Simulation summary

Within r²SCAN+rVV10//rev-vdW-DF2, CH3 on chd-precovered Ru(10-15) (1.2 chd/nm²) (1.69 nm² cell, chd: 1,3-cyclohexadiene) (remark: the same calculation in rev-vdW-DF2 missed its lab check on clean surfaces; the clean surface's cell may differ in width) is found to have a coverage-induced change in adsorption energy from the clean surface (positive if weaker) of 0.19 eV.